KLi₂Sb (#59) by PBE0-1/3 => calculated VBM–CBM gap 2.50 eV
ordered GaSe₀.₇₅S₀.₂₅ (#8) by HISS => calculated VBM–CBM gap 2.23 eV
ordered PbS₀.₈Se₀.₂(110) (#87), thickness t = 13.3 Å by HSE12 => calculated VBM–CBM gap 1.97 eV
MgCdSSe(112̄0) (#156), thickness t = 4.2 Å by r2SCAN meta-GGA => calculated VBM–CBM gap 3.19 eV
CaMnFeSi₂ (#119) by HISS => calculated VBM–CBM gap 0.00 eV
Ca₅Zn₄Ga(101) (#123), thickness t = 10.6 Å by SG4 => calculated VBM–CBM gap 0.00 eV
Ca₂AgCu₂(100) (#15), thickness t = 14.2 Å by HSE06 hybrid DFT => calculated VBM–CBM gap 0.00 eV
ScPt₂Si₂ (#129) by DFT (PBEsol) => calculated VBM–CBM gap 0.00 eV
Ag₇Cu₂(100) (#12), thickness t = 8.6 Å by DFT (PBEsol) => calculated VBM–CBM gap 0.00 eV
SnTe₅ (#63) by DFT-LDA => calculated VBM–CBM gap 0.00 eV
Sr₂Rh, (111)-cut slab, t ≈ 8 Å, outermost Sr atoms replaced with Ca by r2SCAN meta-GGA => calculated VBM–CBM gap 0.00 eV
Sc₂ZrCoCu₂Al₃(010) (#38), thickness t = 17.0 Å by r2SCAN meta-GGA => calculated VBM–CBM gap 0.00 eV